cluster of 2 molybdenum atoms on the (101) face of α-cristobalite SiO2 bearing 4.9 silicon-hydrogen bonds per square nanometer, best structure from the search, no reaction with the substrate | r2SCAN+rVV10 (remark: this method missed its lab check; rests on an intact structure that is metastable against reacting with the surface) | binding energy per atom against isolated adatoms (positive if bound): 1.27 eV | energy to detach one atom as an isolated adatom: 2.54 eV | energy per atom relative to the bulk metal: 4.48 eV | binding energy per atom against free atoms (positive if bound): 1.51 eV
Co_6 cluster on the clean GaN(10-10) surface, best structure from the search, no reaction with the substrate | rev-vdW-DF2 (remark: the same calculation in r2SCAN+rVV10 missed its lab check) | binding energy per atom against isolated adatoms (positive if bound): 1.24 eV | energy to detach one atom as an isolated adatom: 1.44 eV | energy per atom relative to the bulk metal: 1.38 eV | binding energy per atom against free atoms (positive if bound): 3.79 eV | energy to split into adsorbed clusters of 4 and 2 atoms: 1.23 eV | energy to split into adsorbed clusters of 3 and 3 atoms: 1.10 eV
a 2-atom Ir cluster on Si(111), with one H on each top Si atom, lowest form found, including any reaction with the surface | PBEsol (remark: the same calculation in r2SCAN+rVV10 missed its lab check; it reacts with the surface, and a lower structure may well be missing) | binding energy per atom against isolated adatoms (positive if bound): 0.70 eV | energy per atom relative to the bulk metal: 1.30 eV | binding energy per atom against free atoms (positive if bound): 7.07 eV
a 4-atom Ta cluster on bare TiN(100), lowest form found, unreacted with the surface | RPBE (remark: the same calculation in r2SCAN+rVV10 missed its lab check) | binding energy per atom against isolated adatoms (positive if bound): 2.14 eV | energy to detach one atom as an isolated adatom: 3.83 eV | energy per atom relative to the bulk metal: 1.91 eV | binding energy per atom against free atoms (positive if bound): 5.57 eV | energy to split into adsorbed clusters of 2 and 2 atoms: 3.51 eV